First-principles data

With r2SCAN, we obtain for YbNi2Ge2 in I4/mmm a volume of 15.9 Å³/atom.

With HSE06, we obtain for a neutral Cr vacancy in TiCrN in P4/nmm (24-atom cell) (remark: doubtful) a net spin moment of the cell of 3.544 μB and a largest spin moment on one atom of 3.009 μB.

With EV93, we obtain for tetragonal BaBiHMg in P4/nmm, No. 129 a hole mass (harmonic mean over directions) of 0.326 m_e.

Calculations on orthorhombic As2Ca in Pnma, No. 62 with r2SCAN yield a volume of 23.1 Å³/atom.

With SevenNet-l3i5 (machine-learned potential), we obtain for tetragonal Ag2CuSbTe4 in I-42m, No. 121 a formation energy of -0.07 eV/atom.

Calculations on In substituting for Al in La5GaAl2 in I4/mcm (1 in 8) with HSE06 yield a density of states within about 0.4 eV of the Fermi level of 0.805 states/eV per atom.

With LDA, we obtain for a two-dimensional crystal of monoclinic Hf5S5Se3Te2 in Cm, No. 8 (1 ML) (remark: doubtful) an electron affinity of 5.02 eV.

Calculations on P substituting for N (next to 2 Ga and 2 In) in In3Ga2AlN6 in P2 (1 in 12) with WC yield a calculated widest gap near the Fermi level of 0.267 eV and a calculated gap between filled and empty levels of 0.267 eV.

With MACE-MPA-0 (machine-learned potential), we obtain for Ir substituting for Cd in stannite Cu2CdSiTe4 in I-42m (1 in 4) a substitution energy of 1.86 eV.

Calculations on neutral Mg on the La site (Mg_{La}) (12-fold site) in tetragonal Ag4La3Mg in P4/mmm, No. 123 (supercell size: 32 atoms) with r2SCAN yield a density of states within about 0.4 eV of the Fermi level of 0.835 states/eV per atom.

With MS0, we obtain for a film, in (10-10) orientation, of O6Ti2W (about 13 Å thick, orientation given in the ordered crystal's axes, with molybdenum in place of the outermost titanium) a magnetic moment of 0.13 μB/atom.

Calculations on the (100) orthorhombic Al4GaPSb4 surface in Imm2, No. 44 (d_slab = 8.5 Å) with PBEsol yield a surface energy of 0.62 J/m2.